The (10-11) facet of hexagonal ZrCr6Ge6 (zirconium chromium germanide) (P6/mmm) (7.6 Å thick film) was studied in DFT (PBEsol) (remark: doubtful), where its E_vac − EF equals 4.63 eV.
Within DFT (PBEsol), the (10-10) facet of trigonal Cu2FeAlO4 (copper iron aluminum oxide) (P-3m1) (4.9 Å thick film) (remark: doubtful: the run may have ended in a false, metastable or unconverged electronic or spin state) is found to have an E_vac − EF of 4.66 eV.
The (110) facet of tetragonal AuZn2Ga intermetallic (P4/mmm) (9.8 Å thick film) was studied in DFT-LDA, where its E_vac − EF equals 4.61 eV.
A (100) film of NiHfAs2 (nickel hafnium arsenide) (~10 Å thick, indexed on the ordered crystal's axes) was studied in HSE06 hybrid DFT, where its E_vac − EF equals 4.46 eV.
Within HSEsol, the (100) facet of orthorhombic Co3Si (cobalt silicide) (Pmmn) (5.9 Å thick film) is found to have an E_vac − EF of 4.73 eV.
Within optB88-vdW, the point defect As_Se in a sheet of GeSSe (x_As = 12.5%) (remark: doubtful) is found to have an E_vac − EF of 4.22 eV.
The (10-10) facet of hexagonal FeCo5 intermetallic (P-62m) (11.1 Å thick film) was studied in r2SCAN meta-GGA, where its E_vac − EF equals 4.48 eV.
The (001) surface of BaPdGa (P213) (10.2 Å film) was studied in r²SCAN+SOC, where its E_vac − EF equals 2.78 eV.
The (110) facet of tetragonal YAg8 intermetallic (I4/mmm) (12.4 Å thick film) was studied in DFT (PBEsol), where its E_vac − EF equals 4.25 eV.
Within TM, the (110) surface of PdAuIn2 (Fm-3m) (7.0 Å film) is found to have an E_vac − EF of 4.47 eV.
Within DFT (PBEsol), the (001) surface of Sc3Ag2Ga4 (C2/m) (14.5 Å film) is found to have an E_vac − EF of 4.07 eV.
A (11-20) film of HfTiNi2 (about 8 Å thick (on the ordered crystal's own axes), with Pt for the outermost Ni) was studied in optB88-vdW, where its E_vac − EF equals 4.34 eV.
Within TASK, a (11-20) film of MgHfAs2 (magnesium hafnium arsenide) (around 8 Å in thickness, indices relative to the ordered structure's axes, outermost As exchanged for Sb) is found to have an E_vac − EF of 4.29 eV.
The (110) surface of Ti3Fe2Ga (P4/mmm) (8.2 Å film) was studied in DFT (PBEsol), where its E_vac − EF equals 4.39 eV.
The (100) facet of orthorhombic Hf2PdSi2 (hafnium palladium silicide) (Immm) (5.7 Å thick film) was studied in DFT (PBEsol), where its E_vac − EF equals 4.15 eV.
The (100) facet of monoclinic CaZn3Ge2 (calcium zinc germanide) (C2/m) (7.2 Å thick film) was studied in HSE12s, where its E_vac − EF equals 3.71 eV.
Within HSE06 hybrid DFT, monoclinic GaPSbSr2(010) (P2_1/m) (6.6 Å thick film) is found to have an E_vac − EF of 3.63 eV.
The (010) surface of HfZr2Rh2NiAl3 (Amm2) (6.1 Å film) was studied in HSE06 hybrid DFT, where its E_vac − EF equals 3.56 eV.
Within r2SCAN meta-GGA, the (10-10) surface of NiAgCu4 (P-3m1) (6.7 Å film) is found to have an E_vac − EF of 4.50 eV.
Within DFT (PBEsol), the (100) facet of orthorhombic AgInBi intermetallic (Immm) (6.2 Å thick film) is found to have an E_vac − EF of 3.95 eV.
Within DFT (PBEsol), the (100) surface of Mg5La6Ag (Cmmm) (8.2 Å film) is found to have an E_vac − EF of 3.25 eV.
Within HSE06 hybrid DFT, a (101) film of Hf3Si2 (hafnium silicide) (approximately 8 Å thick, with Ti on the outermost Hf sites) is found to have an E_vac − EF of 3.90 eV.
A sheet of hexagonal PbZnSe2 (lead zinc selenide) (P6_3mc) (2-layer-thick film) was studied in rev-vdW-DF2 (remark: doubtful: the k-mesh, or the interpolation on it, may be too coarse), where its E_vac − EF equals 2.92 eV.
monoclinic Ge3NbSiTi(100) (C2) (4.3 Å thick film) was studied in HSE06 hybrid DFT (remark: doubtful), where its E_vac − EF equals 4.41 eV.
The (110) facet of tetragonal Nb2MoZn intermetallic (P4/mmm) (11.5 Å thick film) was studied in HSE06 hybrid DFT, where its E_vac − EF equals 4.72 eV.
The (10-10) facet of hexagonal Mg3Y3AuCu2 intermetallic (P-62m) (6.4 Å thick film) was studied in HSE06 hybrid DFT, where its E_vac − EF equals 2.91 eV.
The (100) facet of orthorhombic Pt4NiGa intermetallic (Cmmm) (7.8 Å thick film) was studied in r2SCAN meta-GGA, where its E_vac − EF equals 5.26 eV.
Within r2SCAN meta-GGA, the (010) facet of monoclinic PtPdSi2 (platinum palladium silicide) (P2_1/m) (7.1 Å thick film) is found to have an E_vac − EF of 4.87 eV.
The (110) facet of orthorhombic AgCu6 intermetallic (Immm) (4.2 Å thick film) was studied in HSE06 hybrid DFT, where its E_vac − EF equals 4.58 eV.
The (11-20) surface of V2Mn3CoSi2 (R3m) (5.9 Å film) was studied in DFT (PBEsol) (remark: doubtful), where its E_vac − EF equals 4.77 eV.
Within HISS, orthorhombic BNTi2(001) (Cmcm) (4.5 Å thick film) is found to have an E_vac − EF of 3.49 eV.
The (10-10) facet of trigonal In2Sn7 intermetallic (P-31m) (14.8 Å thick film) was studied in DFT-LDA, where its E_vac − EF equals 4.10 eV.